Calculated properties

With GGA-PBEsol, we obtain for Hf3ZrTa2N6 (space group C2) a density of states within about 0.4 eV of the Fermi level of 0.337 states/eV per atom and a highest zone-centre vibration of the computed cell of 588.8 cm⁻¹.
With rSCAN, we obtain for AuCu3-type LaPb₃ a density of states within about 0.4 eV of the Fermi level of 0.568 states/eV per atom.
Calculations on Ti₂VRh₉ (space group P3̄m1) with HSE yield a density of states within about 0.4 eV of the Fermi level of 0.499 states/eV per atom, a highest zone-centre vibration of the computed cell of 279.7 cm⁻¹ and an energy of mixing from TiRh3 and VRh3 in the Pm-3m structure of -7.779 meV/atom.
With LDA (VWN), we obtain for Pd₃AlGa₂O₆ (space group C2/m) a density of states within about 0.4 eV of the Fermi level of 0.184 states/eV per atom.
Calculations on Ge₄TeSSe₆ (space group P3m1) with MVS yield a density of states within about 0.4 eV of the Fermi level of 0.268 states/eV per atom.
Calculations on NbV2Mo (space group C2) with DFT-LDA yield a density of states within about 0.4 eV of the Fermi level of 1.192 states/eV per atom.
Calculations on MgCd2Nd (space group Fm-3m) with PBEsol+SOC yield a density of states within about 0.4 eV of the Fermi level of 1.708 states/eV per atom, a largest spin moment on one atom of 3.088 μB, a largest orbital moment on one atom, in size of 2.526 μB and an energy of mixing from Mg3Nd and Cd3Nd in the Fm-3m structure of -87.51 meV/atom.
Calculations on WPt₄ (space group I4/m) with HSE03 yield a density of states within about 0.4 eV of the Fermi level of 0.645 states/eV per atom.
Calculations on SiGe₄C (space group Cm) with r²SCAN yield a density of states within about 0.4 eV of the Fermi level of 0.047 states/eV per atom, a highest zone-centre vibration of the computed cell of 647.5 cm⁻¹ and an energy of mixing from Si5C and Ge5C in the Imm2 structure of 35.56 meV/atom.
With GGA-PBEsol, we obtain for Mg₂Mn₅Se₂Te₅ (space group R3m) (remark: not the ground state) a density of states within about 0.4 eV of the Fermi level of 0.464 states/eV per atom, a spin polarisation near the Fermi level of -71.04 % and a largest spin moment on one atom of 4.403 μB.
With r²SCAN, we obtain for tetragonal manganese mononitride (+2.4% biaxial strain in the (001) plane, other dimensions held) a density of states within about 0.4 eV of the Fermi level of 0.292 states/eV per atom, a highest zone-centre vibration of the computed cell of 555.0 cm⁻¹, a largest spin moment on one atom of 3.541 μB, an energy relative to the unstrained cell of 14.48 meV/atom and a mean in-plane stress, positive in tension of 9.826 GPa. When unstrained MnN (θ, tetragonally distorted rocksalt, I4/mmm) is measured, the ordered moment is 3.3 μB (for Mn, 298 K, neutron powder diffraction).
With LAK, we obtain for Ta₅Au (space group P2/m) a density of states within about 0.4 eV of the Fermi level of 0.864 states/eV per atom.
Calculations on Ta₂PtAl₃ (space group P6₃/mmc) with rev-vdW-DF2 yield a density of states within about 0.4 eV of the Fermi level of 0.388 states/eV per atom.
Calculations on ZrCoZnIn (space group F4̄3m) with vdW-DF3-opt1 yield a density of states within about 0.4 eV of the Fermi level of 0.535 states/eV per atom.
With optB88-vdW, we obtain for LaZnAl₂Si (space group Fmm2) a density of states within about 0.4 eV of the Fermi level of 0.466 states/eV per atom.
Calculations on Zr₂TiMo₃N₆ (space group P312) with GGA-PBEsol yield a density of states within about 0.4 eV of the Fermi level of 0.331 states/eV per atom, a shear modulus (Hill average) of 186.0 GPa, a Young's modulus (Hill average) of 466.0 GPa, an elastic constant C11 of 472.6 GPa, an elastic constant C12 of 215.4 GPa and an elastic constant C13 of 188.5 GPa.
Calculations on CrS₂ (chromium disulfide) (space group P3̄m1) with rVV10 yield a density of states within about 0.4 eV of the Fermi level of 0.664 states/eV per atom, a spin polarisation near the Fermi level of 81.65 %, a highest zone-centre vibration of the computed cell of 322.2 cm⁻¹ and a largest spin moment on one atom of 2.297 μB.
Calculations on LaAu₂ZnCd (space group F222) with DFT-LDA yield a density of states within about 0.4 eV of the Fermi level of 0.528 states/eV per atom.
With SOGGA, we obtain for Sn₃Ge₁₁ (space group R3m) a density of states within about 0.4 eV of the Fermi level of 0.084 states/eV per atom.
Calculations on GaAl₅N₅P (space group P3m1) (+1% biaxial strain in the (0001) plane) with WC yield a density of states within about 0.4 eV of the Fermi level of 0.081 states/eV per atom.
With r²SCAN+SOC, we obtain for NbAu (space group P4/mmm) a density of states within about 0.4 eV of the Fermi level of 0.793 states/eV per atom.
With GGA-PBEsol, we obtain for TaNbPt₂S₆Se₂ (space group Cm) (-4.5% biaxial strain in the (001) plane) a density of states within about 0.4 eV of the Fermi level of 0.393 states/eV per atom.
With WC, we obtain for CuHgAl₄ (space group P4/mmm) a density of states within about 0.4 eV of the Fermi level of 0.311 states/eV per atom and a highest zone-centre vibration of the computed cell of 342.5 cm⁻¹.
With r²SCAN+D3(BJ), we obtain for CoS (cobalt(II) sulfide) (space group P4/nmm) a density of states within about 0.4 eV of the Fermi level of 0.613 states/eV per atom, a spin polarisation near the Fermi level of 37.40 %, a highest zone-centre vibration of the computed cell of 381.5 cm⁻¹ and a largest spin moment on one atom of 0.540 μB.
With optB88-vdW, we obtain for Y₆Co₄NiPd (space group I4/mmm) (+2.4% uniaxial strain along [100]) a density of states within about 0.4 eV of the Fermi level of 0.634 states/eV per atom, a spin polarisation near the Fermi level of -2.85 % and a largest spin moment on one atom of 0.879 μB.
Calculations on Ag₂In (space group Cmcm) with AM05 yield a density of states within about 0.4 eV of the Fermi level of 0.291 states/eV per atom.
With rVV10, we obtain for CuSiSO2 (space group Pmc21) a density of states within about 0.4 eV of the Fermi level of 0.283 states/eV per atom, a spin polarisation near the Fermi level of -27.68 %, a shear modulus (Hill average) of 15.86 GPa, a Young's modulus (Hill average) of 41.05 GPa, a highest zone-centre vibration of the computed cell of 898.2 cm⁻¹ and a largest spin moment on one atom of 0.236 μB.
With GGA-PBEsol, we obtain for CsTaF₃ (space group Pm3̄m) (remark: doubtful: a missing or small moment may come from starting with too little spin, or none) a density of states within about 0.4 eV of the Fermi level of 0.890 states/eV per atom.
Calculations on AgCuAl4 (space group P4/mcc) with GGA-PBEsol yield a density of states within about 0.4 eV of the Fermi level of 0.318 states/eV per atom.
Calculations on nine-layer rhombohedral barium ruthenate with r²SCAN (remark: doubtful: the average over energy may be far from the value at the Fermi level itself, and can even change the other way) yield a density of states within about 0.4 eV of the Fermi level of 0.589 states/eV per atom.
Calculations on Y₄PSbBi₂ (space group P2/m) with WC yield a density of states within about 0.4 eV of the Fermi level of 0.203 states/eV per atom.
Calculations on Cu3Co (space group Pm-3m) with r²SCAN yield a density of states within about 0.4 eV of the Fermi level of 0.480 states/eV per atom, a spin polarisation near the Fermi level of -41.83 %, a highest zone-centre vibration of the computed cell of 269.4 cm⁻¹ and a largest spin moment on one atom of 1.797 μB.